{"compound": "gas-phase reaction [Mg(nPr)2]2 → 2 Mg(nPr)2", "method": "CCSD(T)//PBE0-D3(BJ)", "remark": "not checked against measurements", "heat of dissociation at 298 K [kJ/mol]": 121.8}
{"compound": "gaseous Y(SMe)3", "system": "name: tris(methanethiolato)yttrium", "method": "binary-encounter-Bethe (BEB) theory on Hartree-Fock orbitals with an ωB97M-V threshold", "remark": "not checked against measurements; Hartree-Fock's electronic state may differ from DFT's", "Maxwellian electron-impact ionization rate coefficient at Te = 2 eV [m³/s]": 1.1e-15, "Maxwellian electron-impact ionization rate coefficient at Te = 3 eV [m³/s]": 7.8e-15, "Maxwellian electron-impact ionization rate coefficient at Te = 5 eV [m³/s]": 4.3e-14, "Maxwellian electron-impact ionization rate coefficient at Te = 10 eV [m³/s]": 2e-13}
{"compound": "gaseous Te(OH)(OEt)", "system": "name: ethoxo(hydroxo)tellurium", "method": "ωB97X-D3(BJ)", "zero-point energy EZP [eV]": 2.306}
{"compound": "polar o-phase (Pca21) ZrO2 (111) film with 5 layers of metal ions and vacuum on both sides", "system": "polarization along c, 1 OH⁻ adsorbed on the positive surface and 1 H⁺ on the negative surface per 46 Å² cell", "method": "r2SCAN on r2SCAN+rVV10 geometries", "remark": "not checked against measurements; sensitive to the arrangement of H", "vacuum level step across the film (positive-polarization side minus negative-polarization side) [eV]": 0.39}
{"compound": "InGaZnO4 in the amorphous phase", "system": "O atom (bonded to 1 In and 2 Ga; 2.84 Å from the defect) at an O vacancy (charge 0; the missing O was bonded to 2 In and 1 Ga; nearest metals In at 1.4 Å, Ga at 1.7 Å, In at 2.2 Å, Ga at 3.7 Å and Ga at 3.7 Å)", "method": "r²SCAN", "remark": "not checked against measurements; a learned potential made the glass; with the core hole its sign may differ", "initial-state oxygen 1s core-electron binding energy minus its mean value in the film without defects [eV]": 0.01, "O 1s binding energy shift in the initial-state approximation, relative to the same atom without the defect [eV]": 0.00}
{"compound": "Al on N's site in a stack of monoclinic HfO2(010) between TiN(001) electrodes", "system": "2.4 Å from the electrode's outer plane at interface 1, at a site bonded to 5 Ti, 9.4×10¹³ per cm²", "method": "HSE06", "remark": "one site in one model; the defect moves or rebonds away from this site", "qB(Al), the net Bader charge [e]": 2.52}
{"compound": "the aqueous cleavage of the Si-Si bond of Si(OH)3-SiH3 (a cluster model of silicon) by OH⁻", "system": "no further explicit waters, etchant at 1 mol/L, associative path", "method": "r2SCAN-D4/SMD//B3LYP-D4", "remark": "this method missed its lab check; the change with temperature is unreliable; with so few waters the separated reactants lie too high, so the etchant seems too reactive", "decadic logarithm of the Eyring–Polanyi rate per bond in s⁻¹ at 80 °C with etchant at 1 mol dm⁻³": 4.1}
{"compound": "α-cristobalite SiO2(101) with 4.9 Q3 silanols per nm² before adsorption, after taking up 0.6 HCl per nm²", "system": "1.63 nm^2 surface supercell", "method": "r2SCAN+rVV10", "mean QTAIM (Bader) atomic charge of added Cl bonded to 1 Si [e]": -0.79, "mean Cl-Si bond length for added Cl bonded to 1 Si [Å]": 2.036}
{"compound": "4H-SiC(0001), with one H on each top Si atom, after adsorbing 3.1 HCl per nm²", "system": "removal of one surface atom as SiH2Cl(g), 0.98 nm^2 surface supercell", "method": "HSE06//r2SCAN+rVV10", "remark": "not checked against measurements; a rebuilt layer, which a real surface needn't reach; an upper bound; on the hexagonally stacked one of this polytype's two terraces", "ΔE_rem (minimum over sites found, any ligands supplied by the surface) [eV]": 2.62}
{"compound": "reaction iPr-dad* → CH3CH(CH2)NCHCHNCH(CH3)CH3* + H* on Ni-terminated δ-Ni2Si(100) (axes b < a < c)", "system": "iPr-dad: 1,4-diisopropyl-1,4-diazabutadiene", "method": "r2SCAN+rVV10//rev-vdW-DF2", "remark": "not checked against measurements", "ΔE_rxn (species adsorbed separately) [eV]": 0.81}
{"compound": "MoO2(HBr)(NH2)Br adsorbed on Mo/N-terminated β-Mo2N(001)", "method": "rev-vdW-DF2", "remark": "some starts fell apart, so it may be short-lived", "minimum Mo(ads)-Mo(surf) bond distance [Å]": 2.69, "minimum adsorbate–surface Br–Mo distance [Å]": 2.64, "minimum adsorbate–surface N–Mo distance [Å]": 2.15, "minimum adsorbate–surface O–Mo distance [Å]": 1.98, "longest Mo–Br bond in the adsorbed species [Å]": 2.99, "length of the Br–H bond in the adsorbed state [Å]": 1.44}
{"compound": "zero-bias MIM junction of FE Hf0.5Zr0.5O2(111) (Pca2_1) with Ru(0001) on both sides", "system": "6 cation planes thick, ordered alloy, hcp Ru strained to fit the film, abrupt single-domain model, polarization counted from cubic fluorite, with 1 O removed for each outermost cation at its top interface, polarized away from the top interface", "method": "PBEsol with a finer k-mesh on r2SCAN+rVV10 geometries", "remark": "the same calculation in HSE06 missed its lab check", "Φn (P pointing away from the interface) [eV]": 1.34, "Φn (P pointing toward the interface) [eV]": 1.69, "hole SBH at the interface on the tail side of the polarization vector [eV]": 2.68, "Φp (P pointing toward the interface) [eV]": 2.33}
{"compound": "amorphous Ga-Zn oxide (Ga:Zn = 1:1)", "system": "Ga atom (bonded to 4 O; 3.64 Å from the defect) at an O vacancy holding one H (charge -1; as H on metal; the missing O was bonded to 2 Ga and 2 Zn; nearest metals Ga at 1.3 Å, Zn at 1.8 Å, Zn at 2.1 Å, Zn at 3.2 Å and Zn at 3.4 Å)", "method": "LAK on r2SCAN geometries", "remark": "such values missed their lab check; a learned potential made the glass; metals trap two of the electrons, and in HSE06 such forms are almost never as stable as charge +1", "⁷¹Ga C_Q [MHz]": -17.1}
{"compound": "SiClF3* → SiClF2* + F* on the Si-terminated Mo3Si(110) surface", "method": "RPBE//rev-vdW-DF2", "transition-state level on the energy profile, with the gas-phase reactant as zero [eV]": 1.20}
{"compound": "amorphous In-Ga-Zn-O (In:Ga:Zn = 3:2:1)", "system": "O atom (bonded to 2 In, 1 Ga and 1 Zn at 1.89 to 2.41 Å), undefected host, quenched structure no. 2", "method": "LAK on r2SCAN geometries", "remark": "such values missed their lab check; a learned potential made the glass", "NQCC C_Q for ¹⁷O [MHz]": -3.61}
{"compound": "the gas-phase dissociation SiMe2(SiMe3) → SiMe2 + SiMe3", "method": "ωB97M-V//ωB97X-D3(BJ)", "remark": "not checked against measurements", "bond dissociation energy at 0 K [eV]": 2.26}